First-principles data

Calculations on the (100) surface of Sc2AlSi2 (P4/mbm) (9.8 Å film) with DFT-r2SCAN yield a work function of 3.51 eV.
Calculations on La4Co2PdAuC2 (I4/mmm) with DFT-PBEsol yield a density of states within about 0.4 eV of the Fermi level of 0.568 states/eV per atom, a shear modulus (Hill average) of 38.77 GPa, a Young's modulus (Hill average) of 103.5 GPa, a highest zone-centre vibration of the computed cell of 813.5 cm⁻¹, a Poisson's ratio (Hill average) of 0.335 and a longitudinal speed of sound in a polycrystal of 4.331 km/s.